tetragonal Ca2AlTaO6 [#87] by MACE-MPA-0 (machine-learned potential) -> enthalpy of formation -3.22 eV per atom
monoclinic InAlN2 [#8] by SevenNet-0 (machine-learned potential) -> enthalpy of formation -0.61 eV per atom
tetragonal Hf2TiN3 [#139] by revTPSS (remark: doubtful: it includes the strain energy of another functional's geometry) -> enthalpy of formation -1.83 eV per atom
hexagonal MnCoP [#189] by PBEsol -> enthalpy of formation -0.69 eV per atom
orthorhombic AgAuSe [#63] by SevenNet-0 (machine-learned potential) -> enthalpy of formation -0.01 eV per atom
Sr2HfGeO6 [Fm-3m] by r2SCAN+rVV10 -> enthalpy of formation -3.16 eV per atom
monoclinic ZnCdBi4Se8 [#5] by PBEsol -> enthalpy of formation -0.29 eV per atom
Ba2LaNbO6 [C2/m] by SevenNet-l3i5 (machine-learned potential) -> enthalpy of formation -2.98 eV per atom
monoclinic In2Al2As3Sb [#6] by PBEsol -> enthalpy of formation -0.23 eV per atom
3C-SiC [#216] by PBEsol -> enthalpy of formation -0.27 eV per atom [lab value: formation enthalpy -65.3 kJ/mol (β, cubic, 298 K)]
trigonal PbGeBr6 [#149] by LDA -> enthalpy of formation -0.88 eV per atom
Mg3P2 [Pn-3m] by PBE+D3 -> enthalpy of formation -0.53 eV per atom [lab value: Mg3P2 (Ia-3): formation enthalpy -464.6 kJ/mol (298 K, relative to white phosphorus)]